At the DFT-PBEsol level, Gd2B [R-3m] shows a ΔE<sub>f</sub> of 0.06 eV/atom.
At the DFT-PBEsol level, BiSbS<sub>2</sub>O<sub>6</sub>F<sub>2</sub> [Pm] shows a ΔE<sub>f</sub> of -1.49 eV/atom.
According to DFT-r2SCAN, Ag2CuSbTe4 [I-42m] has a ΔE<sub>f</sub> of -0.05 eV/atom.
At the r2SCAN+rVV10 level, Ba<sub>2</sub>GeO<sub>4</sub> [Fddd] shows a ΔE<sub>f</sub> of -2.71 eV/atom.
At the DFT-PBEsol level, Co<sub>6</sub>GaTi<sub>2</sub>Sc<sub>3</sub> [Immm] shows a ΔE<sub>f</sub> of -0.40 eV/atom.
At the LAK level, PbN3Cl [P21/m] (remark: doubtful: it includes the strain energy of another functional's geometry) shows a ΔE<sub>f</sub> of -0.27 eV/atom.
At the SevenNet-l3i5 (machine-learned potential) level, BiLaCa<sub>2</sub>O<sub>6</sub> [R-3] shows a ΔE<sub>f</sub> of -2.38 eV/atom.
At the DFT-PBEsol level, Pb<sub>4</sub>ZnSe<sub>2</sub>Te<sub>3</sub> [I-4m2] shows a ΔE<sub>f</sub> of -0.20 eV/atom.
According to DFT (LDA), Pb<sub>4</sub>Ge<sub>2</sub>SeTe<sub>5</sub> [P3m1] (remark: doubtful: it includes the strain energy of another functional's geometry) has a ΔE<sub>f</sub> of -0.27 eV/atom.
At the DFT-PBEsol level, Bi<sub>4</sub>O<sub>4</sub>TeSe [Cmmm] shows a ΔE<sub>f</sub> of -1.01 eV/atom.
According to TM, Ti<sub>2</sub>HfSiC<sub>4</sub> [P3m1] has a ΔE<sub>f</sub> of -0.18 eV/atom.
At the DFT-PBEsol level, Ga<sub>3</sub>In<sub>3</sub>Y<sub>2</sub>As<sub>8</sub> [P3m1] shows a ΔE<sub>f</sub> of -0.37 eV/atom.